1. Al self-diffusion along the Σ13 (510)[001] symmetric tilt grain boundary in fcc Al: r²SCAN (remark: this method missed its lab check) energy barrier for aluminum-vacancy migration parallel to [001] 0.26 eV, energy barrier for aluminum-vacancy migration parallel to [1-50] 0.89 eV, Al SIA migration energy along [001] 0.01 eV, Al SIA migration energy along [1-50] 0.99 eV